Calculated properties

monoclinic Nb$_{3}$ZrCN$_{3}$ (Pm, #6), under biaxial strain of +2.4% in the (001) plane
functional: CHGNet 0.3.0 (machine-learned potential)
mean atomic volume: 11.6 A^3/atom

orthorhombic Hf$_{3}$Zn (Pmm2, #25)
functional: GGA-PBEsol
bulk modulus: 107 GPa

orthorhombic ordered InAs$_{0.125}$P$_{0.125}$Sb$_{0.75}$ (Imm2, #44), uniaxial strain ε = +0.75% along [100]
functional: r²SCAN
distance from Sb to its farthest first-shell neighbor: 2.856 Å
average strain perpendicular to the loading direction: -0.225 %

monoclinic Pb$_{6}$OSe$_{5}$ (C2/m, #12)
functional: SevenNet-0 (machine-learned potential)
remark: without LO-TO splitting
maximum zone-center phonon frequency (no LO-TO splitting): 282 cm-1

hexagonal perovskite cesium magnesium chloride, under biaxial strain of -2.4% in the (0001) plane
functional: GGA-PBE
total (electronic + ionic) dielectric constant: 8.1

SnCuO$_{2}$, sheet
functional: GGA-PBE
a: 3.840 Å
mean nearest-neighbour (NN) spacing: 2.029 Å
thickness d from the bottommost to the topmost atom: 1.545 Å

monoclinic Li$_{2}$NiAlO$_{4}$ (C2/m, #12), under biaxial strain of +0.75% in the (001) plane
functional: GGA-PBE
near-Fermi-level density of states (DOS, window half-width ≈ 0.2 eV): 0.222 states/eV per atom
spin polarization near the Fermi level: 99.99 %
maximum local spin moment: 0.771 μ_B

AlB2-type hafnium diboride (P6/mmm, #191)
functional: optB88-vdW
near-Fermi-level density of states (DOS, window half-width ≈ 0.2 eV): 0.102 states/eV per atom

trigonal InGaAl4Sb6 (P3m1, #156), biaxially strained by +1.6% in the (0001) plane
functional: GGA-PBE
mean atomic volume: 31.9 A^3/atom

tetragonal ordered HfSiSe$_{0.5}$S$_{0.5}$ (P4mm, #99)
functional: MACE-MPA-0 (machine-learned potential)
remark: without LO-TO splitting
maximum zone-center phonon frequency (no LO-TO splitting): 295 cm-1

monoclinic Ti$_{3}$WSi$_{4}$ (Pm, #6)
functional: PET-OMAD-S (machine-learned potential)
wavenumber of the lowest-lying optical phonon at the Brillouin zone centre (negative if imaginary): 139.8 cm-1

hexagonal hafnium disilicide (P6/mmm, #191)
functional: WC
remark: doubtful: it includes the strain energy of another functional's geometry
total energy with respect to the Fddd structure: 373.8 meV per atom